When a Vac<sub>Cl</sub><sup>0</sup> center (site 3 of 3) in tantalum tetrachloride (space group C2/m, #12) (40-site supercell) is calculated with DFT (LDA) (remark: doubtful: the moment doesn't fit the electron count, so bands are partly filled on this k-mesh), the net spin moment of the cell is 0.850 μB and the largest spin moment on one atom is 0.268 μB. When a Vac<sub>Ni</sub><sup>0</sup> center in Ti<sub>2</sub>CoNi<sub>2</sub>Si<sub>4</sub> (space group P-3m1, #164) (relative to the pure elements, supercell of 36 atoms) is calculated with SevenNet-l3i5 (machine-learned potential), the formation energy is 1.63 eV. We ran PET-OMat-S (machine-learned potential) on a Ru<sub>Rh</sub> center in RhBO<sub>3</sub> (space group R-3c, #167) (1 out of 8) and found that its substitution energy is 0.04 eV. When an In<sub>Sn</sub> center (site 6 of 6) in Sn<sub>6</sub>CGe<sub>5</sub> (space group P1, #1) (1 out of 12) is calculated with HISS, the density of states within about 0.4 eV of the Fermi level is 0.118 states/eV per atom. We ran DFT-PBEsol on the (110) surface of TiCoAgAl (space group P4mm, #99) (12.1 Å thick layer) and found that its density of states within about 0.2 eV of the Fermi level is 0.771 states/eV per atom. When Pb substituting for Ge in YFeGe (space group I4/mmm) (1 in 10) is calculated with DFT (r2SCAN) (remark: doubtful: it relaxed to a cell whose proportions differ from the given one's by over 8%), the substitution energy is 1.36 eV. When Mg<sub>2</sub>Ag<sub>3</sub>PdZn<sub>2</sub> (space group Fmmm, #69) is calculated with DFT-PBEsol, the density of states within about 0.4 eV of the Fermi level is 0.299 states/eV per atom and the highest zone-centre vibration of the computed cell is 282.1 cm⁻¹. When the (11-20) surface of potassium hexafluoroiridate(V) (space group R-3m, #166) (11.4 Å thick layer) is calculated with DFT (r2SCAN), the ionization energy is 7.37 eV. We ran hybrid DFT (HSE06) on an Al<sub>Ag</sub><sup>0</sup> center in AgCu<sub>4</sub>Al<sub>3</sub> (space group Pmma, #51) (relative to the pure elements, supercell of 32 atoms) (remark: doubtful: it includes the strain energy of another functional's geometry) and found that its formation energy is -0.35 eV. We ran BEEF-vdW on the (11-20) surface of InBSb<sub>2</sub> (space group P3m1, #156) (6.1 Å thick layer) and found that its surface energy is 0.04 J/m2. We ran DFT (r2SCAN) on a Va<sub>Rh</sub><sup>0</sup> center in V<sub>6</sub>RhPd (space group Pm-3, #200) (32-site supercell) and found that its mean outward shift of the defect site's first shell of neighbours is -0.056 Å and its largest shift of a host atom is 0.061 Å. We ran DD-r2SCANH on a Ge<sub>As</sub><sup>0</sup> center in BaGeAs<sub>2</sub>O<sub>8</sub> (space group C2/m, #12) (36-site supercell) and found that its theoretical gap between filled and empty levels is 4.490 eV, its net spin moment of the cell is 1 μB and its largest spin moment on one atom is 0.820 μB. When a Vac<sub>Ga</sub><sup>0</sup> center (4-fold site) in La<sub>2</sub>Pd<sub>4</sub>Ga<sub>3</sub>Al (space group P-4m2, #115) (30-site supercell) is calculated with optB88-vdW, the density of states within about 0.4 eV of the Fermi level is 0.687 states/eV per atom. We ran DFT-PBEsol on an O<sub>N</sub> center in LaVN<sub>2</sub> (space group P3<sub>1</sub>, #144) (1 out of 18) and found that its substitution energy is -1.95 eV. When Bi substituting for Sn (site 1 of 3) in Sn3PtS5Te3 (space group Cm) (1 in 6) is calculated with rMS-RPBEl (remark: doubtful: it includes the strain energy of another functional's geometry), the substitution energy is 0.77 eV. We ran PBEsol+DMFT on the (110) surface of Fe2Ir (space group C2/m) (5.3 Å film) and found that its largest lasting moment of a d shell in the paramagnet is 2.790 μB and its largest instantaneous moment of a d shell is 2.950 μB.